DFT results

formula & case & functional & remark & result \\
\hline
NH2/H-terminated Si(100)-(2×1) (one of each per dimer, all NH2 on the same side of the dimer row) & reaction aniline → NHPh* + H* (by N-H scission, opening one of the surface's Si-Si bonds), 1.18 nm² cell & r²SCAN+rVV10 & this method missed its lab check on barriers; the saddle covers only part of the step & activation barrier from the adsorbed state 1.22 eV; ΔE_TS (vs. separated reactants) 0.57 eV \\
H/Si0.5Ge0.5(100)-(2×1) (two H per dimer, one on each atom) & reaction aniline → NHPh* + H* (by N-H scission, opening one of the surface's Si-Ge bonds), 1.22 nm² cell & optB88-vdW//r²SCAN+rVV10 & r2SCAN+rVV10 missed its lab check on barriers; one random arrangement of the alloy & activation barrier from the adsorbed state 0.84 eV; ΔE_TS (vs. separated reactants) 0.33 eV \\
amorphous SiO2 & reaction Si-O + NH3 → Si-NH2 + H-O of one molecule with one Si-O bond, at the bond with the lowest transition state found & r²SCAN+rVV10 & barely checked against measurements; a learned potential made the glass; probably about 0.2 eV too low, to judge by coupled cluster on molecules & activation energy E_a from the lowest-energy pre-reaction state at the bond 0.53 eV \\
amorphous HfO2 surface with an OH density of 6.7 nm⁻² & reaction Hf(NEtMe)4 → HfC12H32N4(H)* (in which the surface's O-H bond parts, with what it took from the surface in brackets; Hf(NEtMe)4 = tetrakis(ethylmethylamido)hafnium) at a full inhibitor layer of aniline (bound by aniline + OH* → C6H6N* + H2O; 4.2 per nm²), less one molecule per cell,, 1.19 nm² cell & rev-vdW-DF2//r²SCAN+rVV10 & not checked against measurements; crowded by its periodic images; one patch of a glass that a learned potential made & activation barrier from the adsorbed state 0.29 eV \\
stepped 4H-SiC(000-1) surface with bilayer steps, H-terminated except at the reaction site & reaction Br* + H* → HBr(g) (recombinative desorption) at an atom of a step's edge and the lower terrace's nearest (Si-Br and C-H), 2.62 nm² cell & r²SCAN+rVV10 & this method missed its lab check on barriers; a spin crossing wasn't calculated & barrier height 4.13 eV \\
otherwise pristine GaP(001)-2×4 in the mixed-dimer model & reaction H* + H* → H2(g) (recombinative desorption) at the two atoms of one dimer (Ga-H and P-H), 2.36 nm² cell & ωB97M-V//r²SCAN+rVV10 & r2SCAN+rVV10 missed its lab check on barriers; a higher saddle may lie on the way; the surface rearranged as it relaxed & barrier height 1.66 eV; reverse reaction barrier relative to the adsorbed product state 1.12 eV \\
Ru(0001) with 1.0 O/nm² on the terrace & etch step *RuO + *O → RuO2(g) (the Ru is an adatom, and takes O from the terrace), 1.01 nm² cell & RPBE//r²SCAN+rVV10 & not checked against measurements; a higher saddle may lie on the way; a structure isn't fully relaxed; its electronic state is in doubt; the saddle may be that of another motion & activation energy barrier 0.50 eV; activation energy of the reverse reaction, measured from the adsorbed products 0.13 eV \\
amorphous Ta2O5 surface with an OH density of 4.7 nm⁻² & reaction Mo(C6H6)2 → Mo(C6H6)* + C6H6, 1.27 nm² cell & optB88-vdW//r²SCAN+rVV10 & r2SCAN+rVV10 missed its lab check on barriers; a lower path may exist; a structure isn't fully relaxed; one patch of a glass that a learned potential made; the products lie above the transition state; the slab has a lower form & activation barrier from the adsorbed state 1.69 eV; ΔE_TS (vs. separated reactants) 0.39 eV \\
otherwise hydrogen-covered germanium (001)-(2×1) surface & reaction AsH3(g) → AsH2* + H* (dissociative adsorption) at the two atoms of one dimer (bare Ge and bare Ge), 2.56 nm² cell & r²SCAN+rVV10 & this method missed its lab check on barriers & activation energy from the adsorbed state 0.62 eV; relative energy of the transition state (zero = separated reactants) -0.12 eV; barrier for the reverse reaction 1.80 eV \\
amorphous Si3N4 with 4.3 NH2 and 4.3 NH per nm² & reaction N-H* + BCl3 → N-BCl2* + HCl, 1.16 nm² cell & ωB97M-V//r²SCAN+rVV10 & r2SCAN+rVV10 missed its lab check on barriers; includes a surface proton's move; its edge-sharing tetrahedra may be unusually reactive; one patch of a glass that a learned potential made; the slab has a lower form & activation barrier from the adsorbed state 0.65 eV \\
fluorinated α-phase Al2O3(0001) with 15.3 F per square nanometre & ligand transfer F* + Zn(CH3)2 → CH3* + ZnF(CH3), which hands CH3 to a top Al atom (originally bonded to 3 O and 3 F), 1.37 nm² cell & RPBE//r²SCAN+rVV10 & r2SCAN+rVV10 missed its lab check on barriers; a surface atom is also pulled from its site & activation energy from the adsorbed state 1.85 eV; apparent activation barrier relative to the separated reactants 2.02 eV; activation energy of the reverse reaction, measured from the adsorbed products 0.50 eV \\
CaF2(111) facet & ligand transfer F* + AlCl(CH3)2 → Cl* + AlF(CH3)2, which hands Cl to a top Ca atom (originally bonded to 7 F), 1.52 nm² cell & r²SCAN+rVV10 & this method missed its lab check on barriers; a higher saddle may lie on the way; a lower path may exist & activation energy from the adsorbed state 0.91 eV; apparent activation barrier relative to the separated reactants -0.93 eV; activation energy of the reverse reaction, measured from the adsorbed products 1.38 eV; effective barrier including desorption, defined as the largest rise from any state to a later state 1.90 eV \\